Formula  Symmetry  Method  Cohesive energy by diffusion Monte Carlo [eV per atom]
B4As3S4  P-3  diffusion Monte Carlo on cohesion (with LDA's fixed nodes)  4.38